Crystal & System & Theory & Remark & (+1/-1) charge transition level above the VBM of amorphous Hf₀.₅Zr₀.₅O₂ [eV] \\
\hline
interstitial H near the a-Hf₀.₅Zr₀.₅O₂/a-SiO₂ interface & depth of 0.1 Å in amorphous Hf₀.₅Zr₀.₅O₂ from interface 1, 1 O neighbor(s) in charge state +1, 1 Hf neighbor(s) in charge state -1 & r²SCAN & one site in one model; includes a wider rearrangement of the stack; not converged with the cell's size; its depth differs with its charge; the same calculation in HSE06 missed its lab check & 2.80 \\